hydroxylated (1̄11) surface of monoclinic HfO₂ with 2.3 terminal and 2.3 bridging OH groups per nm², Mg atom (bonded to 6 C, and to 2 O of the surface) of intact adsorbed MgCp2, surface coverage 0.76 nm⁻²; r2SCAN+rVV10 (remark: partly dissociated, with a bond stretched by over 18%); smallest bonded Mg–C distance: 2.34 Å; max. Mg-C bond distance: 2.55 Å; minimum adsorbate–substrate bond length d(Mg–O): 2.03 Å; length of the longest bond from magnesium to surface oxygen: 2.09 Å; vertical distance above the highest heavy atom of the adsorbate-free surface: 0.9 Å